{"formula": "natively oxidised tungsten (modelled by amorphous WO₃ with 4.1 OH per square nanometre) against amorphous SiO₂ with 4.1 OH per square nanometre", "case": "initial uptake of (benzene)(1,3-cyclohexadiene)ruthenium with no inhibitor, precursor at 10 Pa", "xc": "transition-state theory on r2SCAN+rVV10 (no better than guessing on published processes)", "remark": "this method missed its lab check on sticking probabilities; first steps on ideal surfaces, not a film's selectivity; one patch of a glass that a learned potential made; the limits are for a further step that takes 1 s or no time; the slab has a lower form; this approach missed its lab check on selectivity; uptake on SiO2 may be too low; uptake on oxidised W may be too low", "lower limit of log10 of the uptake rate on oxidized W over that on SiO₂ at 150 °C": -4.8, "lower limit of log10 of the uptake rate on oxidized W over that on SiO₂ at 250 °C": -6.6, "lower limit of log10 of the uptake rate on oxidized W over that on SiO₂ at 350 °C": -7.8, "upper limit of the common logarithm of the ratio of the uptake rate on oxidized tungsten to that on SiO₂ at 150 °C": 4.2, "upper limit of the common logarithm of the ratio of the uptake rate on oxidized tungsten to that on SiO₂ at 250 °C": 7.1, "upper limit of the common logarithm of the ratio of the uptake rate on oxidized tungsten to that on SiO₂ at 350 °C": 8.7}